PBEsol predicts that the (101) face of Sc$_5$PtNi$_4$ (space group #123) (9.3 Å thick film) has a work function Φ of 3.77 eV.